{"formula": "gaseous SeMe(CF3)", "xc": "PBE0-D3(BJ)", "dipole moment [D]": 2.25, "E(HOMO) [eV]": -7.07, "computed frontier orbital energy gap [eV]": 6.42, "vibrational zero-point energy [kJ mol⁻¹]": 136.0, "molar entropy under standard conditions of pressure, 298 K [J/(mol K)]": 353, "harmonic wavenumber of the most intense infrared absorption [1/cm]": 1124}
{"formula": "an isolated pair of neutral He and Ag atoms", "case": "lowest electronic state found, positive if the Ag end is positive", "xc": "scalar-relativistic r2SCAN", "dipole moment at a separation of 1.3 Å [D]": -2.50, "dipole moment at a separation of 1.4 Å [D]": -2.46, "dipole moment at a separation of 1.5 Å [D]": -2.36, "dipole moment at a separation of 1.6 Å [D]": -2.22, "dipole moment at a separation of 1.8 Å [D]": -1.87, "dipole moment at a separation of 2 Å [D]": -1.50}
{"formula": "gaseous YCp3(SMe2)", "xc": "PBE0-D3(BJ)", "dipole moment [D]": 3.82, "E(HOMO) [eV]": -5.36, "computed frontier orbital energy gap [eV]": 4.92, "vibrational zero-point energy [kJ mol⁻¹]": 865.5, "molar entropy under standard conditions of pressure, 298 K [J/(mol K)]": 607, "harmonic wavenumber of the most intense infrared absorption [1/cm]": 791}
{"formula": "neutral C atom interacting with a neutral K atom in vacuum", "case": "for the lowest state found, signed by the polarity of the potassium end", "xc": "scalar-relativistic r2SCAN", "dipole moment at a separation of 1.4 Å [D]": 5.69, "dipole moment at a separation of 1.5 Å [D]": 5.87, "dipole moment at a separation of 1.6 Å [D]": 6.03, "dipole moment at a separation of 1.8 Å [D]": 5.44, "dipole moment at a separation of 2 Å [D]": 6.70, "dipole moment at a separation of 2.2 Å [D]": 7.67}
{"formula": "gaseous NiCp2", "case": "name: bis(cyclopentadienyl)nickel", "xc": "ωB97M-V without VV10//ωB97X-D3(BJ)", "dipole moment [D]": 0.00}
{"formula": "gaseous AlH(HCOO)(CH3)", "xc": "ωB97X-D3(BJ)", "dipole moment [D]": 1.58}
{"formula": "gaseous WO2(OiPr)2", "xc": "PBE0-D3(BJ)", "dipole moment [D]": 3.15, "E(HOMO) [eV]": -8.36, "computed frontier orbital energy gap [eV]": 7.33, "vibrational zero-point energy [kJ mol⁻¹]": 533.9, "molar entropy under standard conditions of pressure, 298 K [J/(mol K)]": 513, "harmonic wavenumber of the most intense infrared absorption [1/cm]": 1143}
{"formula": "neutral B atom interacting with a neutral O atom in vacuum", "case": "for the lowest state found, signed by the polarity of the oxygen end", "xc": "scalar-relativistic r2SCAN", "dipole moment at a separation of 0.6 Å [D]": -0.86, "dipole moment at a separation of 0.7 Å [D]": -0.99, "dipole moment at a separation of 0.8 Å [D]": -1.23, "dipole moment at a separation of 0.9 Å [D]": -1.50, "dipole moment at a separation of 1 Å [D]": -1.78}
{"formula": "gaseous SiH2IOC(CH3)(CHC(CH3)(O))", "xc": "ωB97X-D3(BJ)", "dipole moment [D]": 8.19}
{"formula": "gaseous MoOF3I", "xc": "ωB97X-D3(BJ)", "dipole moment [D]": 1.10}
{"formula": "gaseous ZnBr2", "xc": "PBE0-D3(BJ)", "electric dipole moment [D]": 0.00, "HOMO energy (E_HOMO) [eV]": -8.56, "computed HOMO-LUMO gap (E_LUMO − E_HOMO) [eV]": 6.74, "E_ZPE [kJ mol⁻¹]": 4.8, "molar entropy in the standard state at 298 K [J/(mol K)]": 295}
{"formula": "gaseous cyclo[OSiH2OSiH2OSiH2]", "xc": "ωB97X-D3(BJ)", "dipole moment [D]": 0.00}
{"formula": "gaseous LiC4H9O, the monomer of Li8(OtBu)8", "case": "from the crystal with space group I-4, 1 formula unit per primitive cell", "xc": "rev-vdW-DF2", "dipole moment [D]": 5.44, "lowest ω_harm [1/cm]": 116}
{"formula": "neutral Ar atom interacting with a neutral Fe atom in vacuum", "case": "for the lowest state found, signed by the polarity of the iron end", "xc": "scalar-relativistic r2SCAN", "dipole moment at a separation of 3 Å [D]": -1.19}
{"formula": "gaseous PtF3", "xc": "PBE0-D3(BJ)", "dipole moment [D]": 2.73, "E(HOMO) [eV]": -9.05, "computed frontier orbital energy gap [eV]": 3.09, "vibrational zero-point energy [kJ mol⁻¹]": 15.2, "molar entropy under standard conditions of pressure, 298 K [J/(mol K)]": 322, "harmonic wavenumber of the most intense infrared absorption [1/cm]": 702}
{"formula": "gaseous TeH(nPr)", "xc": "PBE0-D3(BJ)", "dipole moment [D]": 1.47, "E(HOMO) [eV]": -6.08, "computed frontier orbital energy gap [eV]": 5.40, "vibrational zero-point energy [kJ mol⁻¹]": 264.0, "molar entropy under standard conditions of pressure, 298 K [J/(mol K)]": 342, "harmonic wavenumber of the most intense infrared absorption [1/cm]": 2148}
{"formula": "gaseous Ir(HCOO)(chd)", "case": "chd: 1,3-cyclohexadiene", "xc": "ωB97X-D3(BJ)", "dipole moment [D]": 1.64}
{"formula": "an isolated pair of neutral Se and Nb atoms", "case": "lowest electronic state found, positive if the Nb end is positive", "xc": "scalar-relativistic r2SCAN", "dipole moment at a separation of 0.7 Å [D]": -1.26, "dipole moment at a separation of 0.8 Å [D]": -1.46, "dipole moment at a separation of 0.9 Å [D]": -1.57, "dipole moment at a separation of 1 Å [D]": -1.27, "dipole moment at a separation of 1.1 Å [D]": -0.43, "dipole moment at a separation of 1.2 Å [D]": -2.19}
{"formula": "gaseous WCl5(C2H4)", "xc": "PBE0-D3(BJ)", "dipole moment [D]": 3.42, "E(HOMO) [eV]": -6.98, "computed frontier orbital energy gap [eV]": 2.58, "vibrational zero-point energy [kJ mol⁻¹]": 160.7, "molar entropy under standard conditions of pressure, 298 K [J/(mol K)]": 467, "harmonic wavenumber of the most intense infrared absorption [1/cm]": 376}
{"formula": "gaseous Ta(NtBu)(OEt)3", "xc": "PBE0-D3(BJ)", "dipole moment [D]": 1.31, "E(HOMO) [eV]": -6.86, "computed frontier orbital energy gap [eV]": 6.58, "vibrational zero-point energy [kJ mol⁻¹]": 886.2, "molar entropy under standard conditions of pressure, 298 K [J/(mol K)]": 643, "harmonic wavenumber of the most intense infrared absorption [1/cm]": 1156}
{"formula": "gaseous CH3C(O)NCH2", "xc": "PBE0-D3(BJ)", "electric dipole moment [D]": 2.78, "HOMO energy (E_HOMO) [eV]": -7.45, "computed HOMO-LUMO gap (E_LUMO − E_HOMO) [eV]": 6.01, "E_ZPE [kJ mol⁻¹]": 204.2, "molar entropy in the standard state at 298 K [J/(mol K)]": 319}
{"formula": "gaseous NiF", "case": "name: nickel monofluoride", "xc": "ωB97M-V without VV10//ωB97X-D3(BJ)", "dipole moment [D]": 5.29}
{"formula": "neutral Zn atom interacting with a neutral Ga atom in vacuum", "case": "for the lowest state found, signed by the polarity of the gallium end", "xc": "scalar-relativistic r2SCAN", "dipole moment at a separation of 0.6 Å [D]": 0.41, "dipole moment at a separation of 0.7 Å [D]": 0.03, "dipole moment at a separation of 0.8 Å [D]": -0.18, "dipole moment at a separation of 0.9 Å [D]": 0.25, "dipole moment at a separation of 1 Å [D]": 0.13, "dipole moment at a separation of 1.1 Å [D]": 0.09}
{"formula": "gaseous TaBr4", "xc": "PBE0-D3(BJ)", "electric dipole moment [D]": 0.00, "HOMO energy (E_HOMO) [eV]": -5.66, "computed HOMO-LUMO gap (E_LUMO − E_HOMO) [eV]": 2.41, "E_ZPE [kJ mol⁻¹]": 8.4, "molar entropy in the standard state at 298 K [J/(mol K)]": 417}